Computed values

crystal & space group & theory & result \\
\hline
orthorhombic ZnPd$_{14}$Rh & Amm2 & r2SCAN & mean Bader basin volume V$_{Bader}$ of Rh 15.2 Å3; mean Bader basin volume V$_{Bader}$ of Pd 15.1 Å3; mean Bader basin volume V$_{Bader}$ of Zn 11.0 Å3 \\
monoclinic GaZn & C2/m & r2SCAN & mean Bader basin volume V$_{Bader}$ of Zn 15.2 Å3; mean Bader basin volume V$_{Bader}$ of Ga 17.5 Å3 \\
cubic Pd$_2$ScSb & Fm$\bar{3}$m & r2SCAN & mean Bader basin volume V$_{Bader}$ of Sc 10.6 Å3; mean Bader basin volume V$_{Bader}$ of Pd 19.3 Å3; mean Bader basin volume V$_{Bader}$ of Sb 21.5 Å3 \\
RbCu2HgCl6 & P-1 & r2SCAN+U+rVV10 & mean Bader basin volume V$_{Bader}$ of Rb 27.6 Å3; mean Bader basin volume V$_{Bader}$ of Cu 12.4 Å3; mean Bader basin volume V$_{Bader}$ of Hg 23.6 Å3; mean Bader basin volume V$_{Bader}$ of Cl 28.3 Å3 \\